Simulation summary

We ran DD-r2SCANH with spin-orbit coupling on LaInS₃ (lanthanum indium sulfide) (Pnma, orthorhombic) and found that its computed VBM–CBM gap is 2.71 eV.
When Ta4RePt2 (P21/m) is calculated with r²SCAN, the computed VBM–CBM gap is 0.00 eV.